First-principles data

When ZrTaSiGe [Pmm2] is calculated with LAK, the electronic density of states near the Fermi level (within about 0.2 eV) is 0.399 states/eV per atom. When FeCoB [Ima2] (+0.75% equibiaxial strain in (001)) is calculated with DFT-PBEsol, the electronic density of states near the Fermi level (within about 0.2 eV) is 0.721 states/eV per atom, the DOS spin polarization near EF is -24.51 %, the largest single-site spin moment (m_max) is 1.921 μB, the ΔE vs. the undeformed cell is 1.368 meV atom⁻¹ and the direction-averaged in-plane stress σip (positive for tension) is 3.437 GPa. We ran revPBE on ordered In0.5Ga0.5 [Aem2] and found that its electronic density of states near the Fermi level (within about 0.2 eV) is 0.267 states/eV per atom. We ran r²SCAN+rVV10 on ordered FeCo2In0.5Al0.5 [R-3m] (+3.6% equibiaxial strain in (0001)) (remark: doubtful) and found that its electronic density of states near the Fermi level (within about 0.2 eV) is 0.486 states/eV per atom and its DOS spin polarization near EF is -28.24 %. When NbAlMo [P3m1] is calculated with revPBE, the electronic density of states near the Fermi level (within about 0.2 eV) is 0.531 states/eV per atom and the avg. Fermi velocity vF is 3.946 10⁵ m/s. When ordered Sn0.375Si0.125Ge0.5 [R3] (+2% equibiaxial strain in (0001)) is calculated with DFT (r2SCAN), the electronic density of states near the Fermi level (within about 0.2 eV) is 0.289 states/eV per atom, the ΔE vs. the undeformed cell is 5.548 meV atom⁻¹ and the direction-averaged in-plane stress σip (positive for tension) is 1.852 GPa. We ran PBE+D3(BJ) on VPtTe4 [P2/m] (+1% equibiaxial strain in (001)) and found that its electronic density of states near the Fermi level (within about 0.2 eV) is 0.614 states/eV per atom, its DOS spin polarization near EF is 48.01 %, its largest single-site spin moment (m_max) is 1.558 μB, its ΔE vs. the undeformed cell is 0.952 meV atom⁻¹ and its direction-averaged in-plane stress σip (positive for tension) is 0.606 GPa. When Pb2NbSnO6 [Pmm2] is calculated with DFT-PBE, the electronic density of states near the Fermi level (within about 0.2 eV) is 0.133 states/eV per atom.